Simulation summary

crystal  space group  system  functional  remark  result
amorphous In-Ga-Zn-O (In:Ga:Zn = 1:2:1)  -  Ga atom (bonded to 4 O; 3.10 Å from the defect) at an O vacancy (charge +2; the missing O was bonded to 2 Ga and 1 Zn; nearest metals Ga at 2.5 Å, Zn at 2.7 Å, Ga at 2.7 Å, Ga at 2.9 Å and Ga at 3.1 Å)  HSE06 on r2SCAN geometries  such values missed their lab check; a learned potential made the glass  ⁷¹Ga QCC (C_Q) 10.4 MHz
beryllium-doped GaAlAs<sub>2</sub> (P-4m2) containing 6.8×10²⁰ cm⁻³ of substitutional Be_Al (6.25% of that sublattice)  -  periodically doped ordered alloy, neutral impurities, r2SCAN cell parameters from before doping, excluding SOC  r2SCAN meta-GGA  not checked against measurements  Fermi level depth below the valence band maximum (undoped host, rigid-band approximation, same hole concentration) 0.186 eV; rigid-band density of states at the Fermi level of the undoped host at the same hole concentration 5.9e+21 per eV per cm³
near-interface N_O in an a-Al<sub>2</sub>O<sub>3</sub>/a-InGaZn<sub>4</sub>O<sub>7</sub> stack  -  a-Al<sub>2</sub>O<sub>3</sub> side, 0.3 Å from interface 1, local coordination 1 Al + 1 Ga + 2 Zn  HSE06 hybrid DFT  one site in one model  total spin magnetisation in charge state 0 1 μ_B; closest-neighbor bond length of the N atom, to Ga, charge state 0 1.910 angstrom; net atomic charge on the N atom from IAO population analysis, charge state 0 -0.95 e; largest Hirshfeld-projected spin on any one atom, an N atom, charge state 0 0.62 μ_B
step in which adsorbed CHCCCHCCHO and adsorbed O react to give adsorbed CHCCCHCCO and adsorbed OH on Ir(100)  -  -  harmonic transition-state theory on optB88-vdW//rev-vdW-DF2  the same calculation in rev-vdW-DF2 missed its lab check on barriers; close to its periodic image, so may depend on the cell's size  log10 of the forward rate constant in site⁻¹ s⁻¹ at 200 °C and unit coverages -1.6; log10 of the forward rate constant in site⁻¹ s⁻¹ at 300 °C and unit coverages 1.2; log10 of the forward rate constant in site⁻¹ s⁻¹ at 400 °C and unit coverages 3.1; log10 of the reverse rate coefficient in s⁻¹ per surface site at 300 °C, for unit coverages of the reacting species -0.6
reaction H<sub>2</sub>* → 2 H* on Cl-precovered (9.9 nm⁻²), Si-terminated CoSi<sub>2</sub>(111)  -  A = 1.12 nm²  harmonic transition-state theory on r2SCAN+rVV10//rev-vdW-DF2  the same calculation in rev-vdW-DF2 missed its lab check on clean surfaces' barriers; the surface itself rearranges; the layer rearranges into a lower form than its reference; the layer has a lower arrangement that the search missed; the barrier may be too high, as the path starts above the reactants' lowest state; counts from the reactant's rearranged layer; the top may be too high, as its layer is in a higher form than the reactant's; may include a further rebuilding of the surface; DFT didn't follow the whole path  log10 of the forward rate constant in s⁻¹ at 200 °C -6.4; log10 of the forward rate constant in s⁻¹ at 300 °C -3.4; log10 of the forward rate constant in s⁻¹ at 400 °C -1.2
α-quartz SiO<sub>2</sub>(10-10) with 7.6 vicinal silanols per nm²  -  O atom (bonded to O and Si of the surface) of adsorbed atomic O, coverage 0.76 × 10¹⁴ cm⁻²  PBEsol ΔSCF on r2SCAN+rVV10 geometries  not checked against measurements; at best metastable, as a reacted form is lower; a bond of the surface opens; less sure, as electrons probably drifted into a level that the hole pulls down  O 1s BE shift from O with 2 bonded H neighbors in H<sub>2</sub>O vapor -0.74 eV
m-ZrO<sub>2</sub>  -  platinum interstitial defect (Pt<sub>i</sub>), at the energy minimum of the migration path  DFT (PBEsol)  a rival form or path lies close; not checked against measurements  relaxation volume at charge +2, Fermi level at the top of the valence band 12.4 Å3; defect relaxation volume in charge state +2 at E<sub>F</sub> = E<sub>CBM</sub> 14.3 Å3
4H-SiC  P63mc  P on Si's site next to vanadium (V, which isn't a vacancy) on Si's site, 4H polytype, charge 0, spin 1, on the quasi-cubic site of Si and the quasi-cubic site of Si, about C1 symmetry, nucleus: P with 4 C at 1.76 to 1.83 Å, part of the defect, 3.11 Å from the atom with the most spin  HSE06 hybrid DFT  -  net unpaired spin inside the atomic Voronoi polyhedron 0.010 electrons; N<sub>s</sub>↑ − N<sub>s</sub>↓ in the atom's PAW sphere 0.004 electrons; local p-channel spin population (PAW-sphere projection) 0.007 electrons; d contribution to the site's PAW-sphere spin magnetisation -0.001 electrons